{"formula": "cubic ZrOS(110) surface", "xc": "r²SCAN", "surface energy [J/m2]": 0.95}
{"formula": "Ba₃Sb₂P₄", "sg": "Cc", "xc": "r²SCAN", "magnetic moment [μB/atom]": 0.00}
{"formula": "Mg₅SeS₄", "sg": "I4/mmm", "xc": "r²SCAN", "volume [Å³/atom]": 18.2}
{"formula": "BaMnFe4O8", "sg": "P-31m", "xc": "HSE06", "calculated band gap [eV]": 3.39}
{"formula": "Mn₄CoGe (manganese cobalt germanide)", "sg": "P4₂/mmc", "xc": "r²SCAN", "magnetic moment [μB/atom]": 0.00}
{"formula": "SrCuIn5", "sg": "P4/nmm", "xc": "r²SCAN", "formation energy [eV/atom]": -0.23}
{"formula": "PtIn₂Te₅ (platinum indium telluride)", "sg": "Pmma", "xc": "r²SCAN+rVV10", "magnetic moment [μB/atom]": 0.00}
{"formula": "intermetallic Ta₂MnCo₃(213̄0) surface", "sg": "P6₃/mmc", "xc": "r²SCAN+rVV10", "surface energy [J/m2]": 3.25}
{"formula": "Cs3C2Br", "sg": "Cm", "xc": "r²SCAN", "magnetic moment [μB/atom]": 0.00}
{"formula": "intermetallic MgPt", "sg": "P2₁3", "xc": "r²SCAN", "volume [Å³/atom]": 16.0}
{"formula": "Fe₂GeO₅", "sg": "P2₁/c", "xc": "r²SCAN", "magnetic moment [μB/atom]": 0.00}
{"formula": "intermetallic Ti₂MnIn", "sg": "P4/mmm", "xc": "r²SCAN", "density [g/cm³]": 6.56, "energy above competing phases [meV/atom]": -8, "cohesive energy [eV/atom]": 3.95, "states at Fermi level [per eV per atom]": 0.52}
{"formula": "LaMg₃N₃ (lanthanum magnesium nitride)", "sg": "R3̄m", "xc": "r²SCAN", "formation energy [eV/atom]": -1.01}
{"formula": "InGe3N5", "sg": "P21", "xc": "r²SCAN", "energy above competing phases [meV/atom]": 120, "cohesive energy [eV/atom]": 4.25}
{"formula": "MoO₂ (molybdenum oxide)", "sg": "P2₁/c", "xc": "r²SCAN+rVV10", "density [g/cm³]": 6.30, "cohesive energy [eV/atom]": 5.95, "experimental value": "MoO2 (distorted rutile, P21/c): density = 6.47 g/cm³; MoO2 (monoclinic, P21/c): cohesive energy = 5.9898 eV per atom (0 K)"}
{"formula": "Mo₂O₅ (molybdenum oxide)", "sg": "P1̄", "xc": "r²SCAN+U", "bulk modulus [GPa]": 39}